Computed values

At the r2SCAN+rVV10 level, naphthalene (C10H8) shows a magnetic moment of 0.00 μB/atom.
At the r2SCAN level, Mg2AsBr in I-42d, no. 122 shows a magnetic moment of 0.00 μB/atom.
At the r2SCAN level, Gd2Mo3O12 in Pba2 (remark: the magnetic order is undecided) shows a magnetic moment of 0.00 μB/atom.
At the r2SCAN+rVV10 level, Bi2ZrSnS6 in Pmn21, no. 31 shows a magnetic moment of 0.00 μB/atom.
At the r2SCAN level, GaHfTaN4 in P41 shows a magnetic moment of 0.00 μB/atom.
According to r2SCAN+rVV10, HfSe2S in P21/m, no. 11 has a magnetic moment of 0.00 μB/atom.
At the r2SCAN level, Cu2AuGe in Cmmm shows a magnetic moment of 0.00 μB/atom.
According to r2SCAN+U, Ni2WO6 in P-3, no. 147 has a magnetic moment of 0.11 μB/atom.
At the r2SCAN level, CoPd2CuGe2 in Pmn21 shows a magnetic moment of 0.00 μB/atom.
According to r2SCAN+U, SrMn(CO3)2 in P-31c, no. 163 has a magnetic moment of 0.00 μB/atom.
At the r2SCAN level, Cs4AuSn3 in I-4 shows a magnetic moment of 0.00 μB/atom.
According to r2SCAN, Sn2Ge in R-3m has a magnetic moment of 0.00 μB/atom.